PBE+D3(BJ) predicts that a (100)-oriented surface of ordered Sn0.5Ge0.5O2 [Pmn2_1] (9.3 Å thick) has an IP of 6.7 eV. PBE predicts that a neutral Cu-on-Ta antisite in TaCu [R-3m] (32-atom cell, Cu-rich) has a defect formation energy of 0.4 eV. HSE06 predicts that a (11-20)-oriented surface of ordered In0.75Ga0.25N [R3m] (6.9 Å thick) has an IP of 5.9 eV. PBEsol predicts that Mg2CdZnO4 [P4mm] has a calculated minimum direct band gap of 2.130 eV. HSE06 gives WMoS3Se [R3m] (with -1.5% equibiaxial strain parallel to (0001) in the ordered crystal's frame) a calculated maximum gap around the Fermi energy of 1.433 eV and a calculated energy separation between the highest filled and lowest empty states of 1.433 eV. PBEsol predicts that Mn at the Cu position in Cu3Ni [Pm-3m] (x_Mn = 8.33%) has a cell length a of 3.547 Å, an average of the 12 shortest interatomic distances from the doping site of 2.512 Å and a volumetric strain based on volume per atom of 0.927 %. r2SCAN+D3(BJ) gives a (110)-oriented surface of CsCl-type LiPb (14.9 Å thick) an average DOS within approximately ±0.2 eV of the Fermi level of 0.395 states/eV per atom. RPBE predicts that a (11-20)-oriented surface of BeGeAs2 [R3m] (3.9 Å thick) has an E_vac − E_CBM of 4.3 eV. PBEsol predicts that Cr3MoFeCoB4 [Pm] (remark: doubtful: it includes the strain energy of another functional's geometry) has a heat of formation of -0.4 eV per atom. PET-OMAD-S (machine-learned potential) predicts that Hf4ZnSi [I422] has a minimum optical phonon frequency ω_min at the Γ point (imaginary modes negative) of 86.81 1/cm. PBEsol predicts that an atomically thin sheet of GeCrTe3 has an IP of 4.9 eV. LDA predicts that a (110)-oriented surface of halite (sodium chloride) (4.0 Å thick) (remark: doubtful: it includes the strain energy of another functional's geometry) has a surface energy γ of 0.4 J m⁻². In experiments on NaCl (Fm-3m), the surface energy is 0.3 J/m² (single crystal). PBEsol predicts that Zr at the Ta position in TaWMo [I4mm] (1/9 substitution) has an average DOS within approximately ±0.4 eV of the Fermi level of 0.485 states/eV per atom. HSE06 gives an atomically thin sheet of In3Ga3Se2STe3 (remark: doubtful: it includes the strain energy of another functional's geometry) a ΔE_mix vs. isostructural 2D InGaSeTe and 2D InGaSTe of -2.021 meV per atom. HSE06@PBE predicts that an atomically thin sheet of BiSbSeTe2 [R3m] (1-layer slab) has a calculated electronic band gap of 1.1 eV. PBE gives In at the Pb position in Pb2ZrTiO6 (PZT 50/50) [I4mm] (1/6 substitution) a cell length a of 5.562 Å, a c-axis length of 9.550 Å, an average of the 4 shortest interatomic distances from the doping site of 2.342 Å and a volumetric strain based on volume per atom of 1.444 %. PBE gives an atomically thin sheet of NbSnS4 [C2/m] (thickness of 2 layers) an average DOS within approximately ±0.2 eV of the Fermi level of 0.433 states/eV per atom. PBEsol gives a (100)-oriented surface of TaAs2 (tantalum diarsenide) [C2/m] (8.1 Å thick) a surface energy γ of 1.7 J m⁻². HSE06@PBE gives the (110) surface of CsI [Fm-3m] (16.7 Å film) a calculated minimum direct band gap of 4.330 eV. Experiment gives bulk CsI (Pm-3m) a band gap of 6.4 eV. HSE06 gives a (11-20)-oriented surface of TiSiC2 [P3m1] (6.5 Å thick) a calculated minimum direct band gap of 1.679 eV. LDA gives the (001) surface of MgAg2 [Immm] (4.4 Å film) an average DOS within approximately ±0.2 eV of the Fermi level of 0.343 states/eV per atom. LDA gives an atomically thin sheet of BiTeI (bismuth telluroiodide) [P6_3mc] (thickness of 2 layers) a calculated minimum direct band gap of 1.353 eV. As measured, bulk BiTeI (P-3m1) has a band gap of 0.38 eV. PBE0@PBE gives YInSi2O7 [C2] a calculated electronic band gap of 6.0 eV. r2SCAN gives Sc3YAl2N6 [Pmm2] a cell length a of 3.110 Å, a unit-cell edge length b of 4.556 Å and a c-axis length of 9.364 Å.